{"compound": "clean (111) facet of Cu", "system": "SiH3(NSi2H6) adsorbed on a full inhibitor layer of aniline (bound by aniline → C6H6N* + ½ H2; 5.4 per nm²), less one molecule per cell,, 1.48 nm² surface unit cell", "method": "optB88-vdW//r2SCAN+rVV10", "remark": "not checked against measurements", "molecular adsorption energy (negative if bound) [eV]": -0.51}
{"compound": "Si0.5Ge0.5(100):OH,H with OH on Si and H on Ge in each dimer, alternating sides along the row", "system": "reaction Ru(tmm)(CO)3 → Ru(tmm)(CO)2* + CO (Ru(tmm)(CO)3 = tricarbonyl(trimethylenemethane)ruthenium), 1.22 nm² surface unit cell", "method": "optB88-vdW//r2SCAN+rVV10", "remark": "not checked against measurements; one random arrangement of the alloy", "reaction energy (from the separated reactants to the adsorbed products) [eV]": 0.47, "reaction energy (from the separated reactants to the separated products) [eV]": 0.79, "desorption energy of the gaseous product [eV]": 0.32}